Calculated properties

- Ti<sub>2</sub>TaGe (Fm-3m, #225): HSE06 mean density of states in a window of roughly ±0.2 eV centred on E<sub>F</sub> 0.588 states/eV per atom, average Fermi velocity 4.240 10⁵ m/s